First-principles data

At the r2SCAN level, Sr$_{2}$CoRh$_{2}$ (Immm) shows a maximum integrated spin magnetization within an atomic sphere of 2.05 μB.
At the r2SCAN level, Pd$_{12}$Au$_{6}$Al (R$\bar{3}$) shows a distance between the nearest palladium and aluminum atoms of 2.74 Å, a nearest-neighbour Pd–Pd distance of 2.74 Å and a distance between the nearest palladium and gold atoms of 2.79 Å.
At the r2SCAN level, Ho$_{4}$Ni$_{11}$In$_{20}$ (C2/m) shows an electronic DOS at the Fermi energy of 0.38 per eV per atom.
According to r2SCAN+rVV10, Mg$_{2}$Cd$_{2}$TeSe$_{3}$ (C2) has an electric field gradient (EFG) V$_{zz}$ at magnesium nuclei of 0.46 ×10²¹ V/m², a η of the EFG at Mg of 0.20, a modulus of the magnesium nuclear quadrupole coupling e²Qq/h of 2.20 MHz, a position of the highest-frequency peak in the magnesium NQR spectrum of 0.656 MHz, an electric field gradient (EFG) V$_{zz}$ at cadmium nuclei of -0.72 ×10²¹ V/m² and a η of the EFG at Cd of 0.90.
According to r2SCAN, Ba6In5N (R-3c) has an electric field gradient (EFG) V$_{zz}$ at barium nuclei of -7.16 ×10²¹ V/m², a η of the EFG at Ba of 0.55, a modulus of the barium nuclear quadrupole coupling e²Qq/h of 40.9 MHz, a position of the highest-frequency peak in the barium NQR spectrum of 21.4 MHz, an electric field gradient (EFG) V$_{zz}$ at nitrogen nuclei of 0.85 ×10²¹ V/m² and a η of the EFG at N of 0.00.
At the r2SCAN level, KV$_{2}$S$_{3}$ (Cmcm) shows a net magnetization of 0.091 T and a spin polarization P at the Fermi energy of -78 %.
According to r2SCAN, SrAg$_{4}$In$_{4}$ (I4/m) has a distance between the nearest silver and indium atoms of 2.80 Å and a distance between the nearest strontium and silver atoms of 3.26 Å.
According to r2SCAN+U, CdCoPuO$_{6}$ (P$\bar{3}$1c) has a ⟨q$_{Bader}$⟩(Cd) of 1.46 e, a ⟨q$_{Bader}$⟩(Co) of 1.52 e, a ⟨q$_{Bader}$⟩(Pu) of 2.74 e and a ⟨q$_{Bader}$⟩(O) of -0.95 e.
At the r2SCAN level, TaPt$_{3}$Zn$_{2}$ (P4/mmm) shows a hyperbolic window width of 0.00 eV and an interband ε$_{2}$ averaged over 800–2500 nm of 33.
At the r2SCAN level, Hf$_{2}$NiAl$_{3}$ (P6$_{3}$/mmc) shows a magnetic moment of 0.22 μB per atom.
According to r2SCAN, Sc$_{9}$Mg$_{5}$Ni$_{4}$ (P4/mmm) has an electric field gradient (EFG) V$_{zz}$ at nickel nuclei of -3.70 ×10²¹ V/m², a η of the EFG at Ni of 0.05, a modulus of the nickel nuclear quadrupole coupling e²Qq/h of 14.5 MHz and a position of the highest-frequency peak in the nickel NQR spectrum of 7.25 MHz.
According to r2SCAN, CaAu9Bi2 (P63/mmc) has an average volume per atom of 21.1 Å^3/atom.
At the r2SCAN level, AgZnGa (C2/m) shows a partial DOS of Ag 4d states at E$_{F}$ per eV and Ag atom of 0.051, a partial DOS of Zn 3d states at E$_{F}$ per eV and Zn atom of 0.010, a partial DOS of Ga 4s states at E$_{F}$ per eV and Ga atom of 0.079 and a partial DOS of Ga 4p states at E$_{F}$ per eV and Ga atom of 0.46.
At the r2SCAN level, NiAs-type MnSe shows an average manganese spin moment with its induced spin polarisation included of 4.77 μB.
According to r2SCAN+rVV10, C13H10BrN3O3 (P-1) has an electron occupation of the 2p subshell per nitrogen atom of 3.5, an occupied N 2p band center relative to the valence band maximum of -4.43 eV, an electron occupation of the 4p subshell per bromine atom of 5.0 and an occupied Br 4p band center relative to the valence band maximum of -2.47 eV.
At the r2SCAN level, AcCoIO$_{6}$ (P312) shows a ⟨q$_{Bader}$⟩(Co) of 1.41 e, a ⟨q$_{Bader}$⟩(Ac) of 2.44 e, a ⟨q$_{Bader}$⟩(I) of 3.60 e and a ⟨q$_{Bader}$⟩(O) of -1.24 e.
At the r2SCAN+U level, Tm$_{2}$Cu(SO$_{4}$)$_{2}$(TeO$_{3}$)$_{2}$ (P$\bar{1}$) (remark: 4f levels left out) shows a hull distance of 0.0 meV atom⁻¹, a calculated density of 5.74 g cm⁻³, a net magnetic moment excluding 4f moments of 0.00 μB per formula unit and a ΔH$_{f}$ (incl. SOC) of -2.096 eV per atom.
At the r2SCAN level, LiSr$_{2}$TcO$_{6}$ (P2$_{1}$/c) shows a distance between the nearest technetium and oxygen atoms of 1.87 Å, a distance between the nearest lithium and oxygen atoms of 2.08 Å and a distance between the nearest strontium and oxygen atoms of 2.54 Å.
According to r2SCAN, KGeH$_{3}$ (Pnma) has a m$_{h}$* along c of 0.97 m_0, a m*$_{h}$,b of 2.7 m_0 and an a-axis hole effective mass of 21 m_0.
At the r2SCAN+rVV10 shifted to the HSE06 gap level, NbIrS$_{4}$ (Pmn2$_{1}$) shows a long-wavelength refractive index of 3.50, a high-frequency dielectric constant ε$_{∞}$ of 12.3, a RI at 589 nm of 3.39, a static electronic birefringence of 1.000, a birefringence at 589 nm of 0.708 and a photon energy at which the direct absorption coefficient reaches 1 μm⁻¹ of 0.93 eV.
At the r2SCAN level, Zr$_{2}$Pd$_{3}$Cu$_{2}$ (C2/m) shows a product of resistivity and electron mean free path along the least favourable axis of 27.3 ×10⁻¹⁶ Ω m².
According to HSE06, NbIBrCl₂ (Immm, no. 71) has a calculated band gap of 1.96 eV.
At the r2SCAN level, Sc2PtAg (P4/mmm) shows a 400–700 nm absorption cross section per volume of a sphere in water in the small-particle limit of 29 μm²/μm³ and a 700–1350 nm absorption cross section per volume of a sphere in water in the small-particle limit of 7.5 μm²/μm³.
According to r2SCAN, GaCr$_{3}$Se$_{5}$ (C2/m) has an occupied Se 4p band center relative to the valence band maximum of -3.28 eV.
According to r2SCAN+rVV10, Cs$_{3}$Sb (P6$_{3}$/mmc) has an electric field gradient (EFG) V$_{zz}$ at antimony nuclei of 2.94 ×10²¹ V/m², a η of the EFG at Sb of 0.00, a modulus of the antimony nuclear quadrupole coupling e²Qq/h of 38.7 MHz and a position of the highest-frequency peak in the antimony NQR spectrum of 11.6 MHz.
At the r2SCAN level, Y$_{3}$FeAlS$_{7}$ (P6$_{3}$) shows an electric field gradient (EFG) V$_{zz}$ at yttrium nuclei of -5.90 ×10²¹ V/m², a η of the EFG at Y of 0.06, an electric field gradient (EFG) V$_{zz}$ at iron nuclei of 15.4 ×10²¹ V/m², a η of the EFG at Fe of 0.11, an electric field gradient (EFG) V$_{zz}$ at aluminum nuclei of -0.23 ×10²¹ V/m² and a η of the EFG at Al of 0.36.
At the r2SCAN+rVV10 level, Rb$_{3}$PaU$_{2}$Te$_{6}$ (C2/m) shows a partial DOS of Pa 6d states at E$_{F}$ per eV and Pa atom of 0.28, a partial DOS of Pa 5f states at E$_{F}$ per eV and Pa atom of 1.56, a partial DOS of U 6d states at E$_{F}$ per eV and U atom of 0.41, a partial DOS of U 5f states at E$_{F}$ per eV and U atom of 0.19, a partial DOS of Te 5s states at E$_{F}$ per eV and Te atom of 0.002 and a partial DOS of Te 5p states at E$_{F}$ per eV and Te atom of 0.041.
According to r2SCAN+U, NaPuVBr6 (P-31c) has an occupied Br 4p band center relative to the valence band maximum of -2.66 eV.
At the r2SCAN+U level, CuZnIrO$_{4}$ (Imma) shows a distance between the nearest copper and oxygen atoms of 1.97 Å, a distance between the nearest zinc and oxygen atoms of 1.98 Å and a distance between the nearest iridium and oxygen atoms of 2.00 Å.
At the r2SCAN level, VMnFe$_{14}$ (Cmmm) shows an electric field gradient (EFG) V$_{zz}$ at vanadium nuclei of 0.44 ×10²¹ V/m², a η of the EFG at V of 0.91, a modulus of the vanadium nuclear quadrupole coupling e²Qq/h of 0.557 MHz, a position of the highest-frequency peak in the vanadium NQR spectrum of 0.109 MHz, an electric field gradient (EFG) V$_{zz}$ at manganese nuclei of 2.02 ×10²¹ V/m² and a η of the EFG at Mn of 0.87.
At the r2SCAN level, Y2Zn3Sn3 (Pmmm) shows an average Bader volume per Y atom of 16.2 Å3, an average Bader volume per Zn atom of 19.7 Å3 and an average Bader volume per Sn atom of 27.7 Å3.
According to r2SCAN, Nb$_{4}$AuC$_{2}$S (P$\bar{6}$m2) has a calculated band-gap energy (incl. SOC) of 0.00 eV.